DFT results

Sr3PtAlIn2Sn2 (space group Amm2) by HSE06 (remark: doubtful: it includes the strain energy of another functional's geometry) -> mixing enthalpy with respect to P-62m Sr3PtIn3Sn2 and P-62m Sr3PtAl3Sn2 -0.461 meV/atom